Simulation summary

| Crystal | Case | Functional | Remark | Result |
|---|---|---|---|---|
| nitrogen substituting for oxygen near the interface of amorphous SiO2 on amorphous InGaZnO4 | 3.0 Å from interface 1 in a-InGaZnO4, coordinated by 1 Ga, 1 In and 2 Zn | HSE06 hybrid DFT | one site in one model | total spin magnetisation in charge state 0 1 Bohr magnetons; nearest-neighbor distance of the N atom, to Ga, charge state 0 1.909 Å; intrinsic atomic orbital charge, N atom, q = 0 -0.84 e; largest local magnetic moment by Hirshfeld analysis, on N, charge state 0 0.79 Bohr magnetons |
| F at an O vacancy near the interface of SiO2 with the polar faces of 4H-SiC | 5.0 Å into the amorphous SiO2 from interface 1, the Si face (0001) of 4H-SiC against SiO2 | HSE06 hybrid DFT | one site in one model | total spin magnetisation in charge state -1 0.00 Bohr magnetons; nearest-neighbor distance of the F atom, to Si, charge state -1 1.643 Å; intrinsic atomic orbital charge, F atom, q = -1 -0.56 e |
| near-interface V_O, amorphous Al2O3 on 1L MoS2 | at a depth of 2.8 Å in amorphous Al2O3 from interface 2, 3-fold coordinated by Al | HSE06+D3(BJ) | one site in one model | total spin magnetisation in charge state +1 1 Bohr magnetons; minimum Al–Al distance across the vacancy (q = +1) 3.10 Å; largest local magnetic moment by Hirshfeld analysis, on Al, charge state +1 0.59 Bohr magnetons |
| normal As–As bond plus one extra O atom near the interface of Al2O3 with As-terminated In0.5Ga0.5As(001) | 1.2 Å below the upper Al2O3/As-terminated In0.5Ga0.5As(001) interface (interface 1), in the In0.5Ga0.5As | HSE06 hybrid DFT | one site in one model | total spin magnetisation in charge state +1 1 Bohr magnetons; nearest-neighbor distance of the O atom, to Al, charge state +1 1.740 Å; intrinsic atomic orbital charge, O atom, q = +1 -0.85 e; largest local magnetic moment by Hirshfeld analysis, on As, charge state +1 0.57 Bohr magnetons |
| Cl adatom on freestanding monolayer 2H-MoS2 under 4% biaxial tensile strain | - | HSE06 hybrid DFT | such sites, shapes and spins missed their lab check | M_tot (spin only, q = +1) 0.0 Bohr magnetons; nearest-neighbor distance of the Cl atom (to S) in the +1 charge state 2.00 Å; elevation of the chlorine atom above the sheet's outer plane of atoms with charge +1 1.86 Å; Bader charge of the Cl atom in charge state +1 -0.15 e; M_tot (spin only, q = 0) 1 Bohr magnetons; nearest-neighbor distance of the Cl atom (to S) in the 0 charge state 2.44 Å |
| C on O's site with added H near the interface of amorphous Al2O3 on amorphous InGaZnO4 | 6.3 Å into the amorphous InGaZnO4 from interface 2 | HSE06 hybrid DFT | one site in one model | total spin magnetisation in charge state +3 0.00 Bohr magnetons |
| interstitial Ge near the interface of HfO2/SiO2 on Si0.75Ge0.25(001) strained to Si | 0.9 Å into the Si0.75Ge0.25 from interface 4, the lower (001) face of Si0.75Ge0.25 against SiO2, bonded to 3 O at charge +2, bonded to 2 Si at charge -1 | HSE06 hybrid DFT | one site in one model | total spin magnetisation in charge state +1 1 Bohr magnetons; nearest-neighbor distance of the Ge atom, to Si, charge state +1 2.298 Å; intrinsic atomic orbital charge, Ge atom, q = +1 -0.14 e; largest local magnetic moment by Hirshfeld analysis, on Ge, charge state +1 0.46 Bohr magnetons |
| gallium substituting for hafnium near the interface of amorphous HfO2 on amorphous InGaZn4O7 | at a depth of 1.2 Å in amorphous HfO2 from interface 2, 6-fold coordinated by O | HSE06 hybrid DFT | one site in one model | total spin magnetisation in charge state 0 1 Bohr magnetons; nearest-neighbor distance of the Ga atom, to O, charge state 0 1.850 Å; intrinsic atomic orbital charge, Ga atom, q = 0 0.99 e; largest local magnetic moment by Hirshfeld analysis, on O, charge state 0 0.73 Bohr magnetons |
| nitrogen substituting for oxygen near the interface of amorphous Al2O3 on amorphous InGa3Zn2O8 | 0.2 Å from interface 1 in a-InGa3Zn2O8, coordinated by 1 Al, 1 Ga and 1 Zn | HSE06 hybrid DFT | one site in one model | total spin magnetisation in charge state +4 1 Bohr magnetons; nearest-neighbor distance of the N atom, to O, charge state +4 1.132 Å; intrinsic atomic orbital charge, N atom, q = +4 0.06 e; largest local magnetic moment by Hirshfeld analysis, on N, charge state +4 0.47 Bohr magnetons |
| interstitial O near the SiO2/Si0.75Ge0.25(001) interface, with the Si0.75Ge0.25 strained to Si | 1.8 Å inside the Si0.75Ge0.25 from interface no. 1, bonded to 2 Si for the 0 charge state, to 2 Si for the -2 charge state | HSE06 hybrid DFT | one site in one model; the defect moves or rebonds away from this site | total spin magnetisation in charge state 0 0.00 Bohr magnetons; nearest-neighbor distance of the O atom, to Si, charge state 0 1.613 Å; intrinsic atomic orbital charge, O atom, q = 0 -0.91 e |
| N_O centre near the interface of Al2O3-capped Al0.25Ga0.75N(0001) | Al2O3/Al0.25Ga0.75N interface #1 (Ga-polar, (0001)), 4.7 Å on the amorphous Al2O3 side, bonded to 3 Al | HSE06 hybrid DFT | one site in one model | total spin magnetisation in charge state +2 1 Bohr magnetons; nearest-neighbor distance of the N atom, to O, charge state +2 1.320 Å; intrinsic atomic orbital charge, N atom, q = +2 -0.41 e; largest local magnetic moment by Hirshfeld analysis, on N, charge state +2 0.53 Bohr magnetons |
| interstitial O near the interface of SiO2 on Si(111) | 9.0 Å into the Si from interface 2, bonded to 2 Si at charge 0 | HSE06 hybrid DFT | one site in one model | total spin magnetisation in charge state 0 0.00 Bohr magnetons; nearest-neighbor distance of the O atom, to Si, charge state 0 1.610 Å; intrinsic atomic orbital charge, O atom, q = 0 -0.92 e |
| near-interfacial H_i defect in an a-HfO2/a-Al2O3 stack | site in a-Al2O3 at 1.1 Å from interface no. 1, bound to 1 O in the +1 state and to 1 Al plus 1 Hf in the -1 state | HSE06 hybrid DFT | one site in one model | total spin magnetisation in charge state 0 1 Bohr magnetons; intrinsic atomic orbital charge, H atom, q = 0 0.05 e; largest local magnetic moment by Hirshfeld analysis, on H, charge state 0 0.60 Bohr magnetons |
| oxygen vacancy (V_O) in the vicinity of the HfSiO4/Si(001) interface | in a-HfSiO4 at a distance of 2.7 Å from interface 1, where the upper Si(001) surface meets HfSiO4, position coordinated to 2 Hf and 1 Si | HSE06 hybrid DFT | one site in one model | total spin magnetisation in charge state +1 1 Bohr magnetons; minimum Hf–Hf distance across the vacancy (q = +1) 3.38 Å; largest local magnetic moment by Hirshfeld analysis, on Hf, charge state +1 0.43 Bohr magnetons |
| interstitial H near the orthorhombic Hf0.5Zr0.5O2(100)/amorphous Al2O3 interface | 1.4 Å into the orthorhombic Hf0.5Zr0.5O2 from interface 1, bonded to 1 O + 1 Zr at charge +1, bonded to 2 Hf + 1 Zr at charge -2 | HSE06 hybrid DFT | one site in one model | total spin magnetisation in charge state -2 1 Bohr magnetons; nearest-neighbor distance of the H atom, to Hf, charge state -2 1.970 Å; intrinsic atomic orbital charge, H atom, q = -2 -0.18 e; largest local magnetic moment by Hirshfeld analysis, on Zr, charge state -2 0.56 Bohr magnetons |
| V_O defect in the vicinity of the interface between Al2O3 and the In-terminated (001) surface of InP | 5.8 Å into the amorphous Al2O3 from interface 1, the upper cation-terminated (001) face of InP against Al2O3, at a site bonded to 3 Al | HSE06 hybrid DFT | one site in one model | total spin magnetisation in charge state +2 0.00 Bohr magnetons; minimum Al–Al distance across the vacancy (q = +2) 3.40 Å |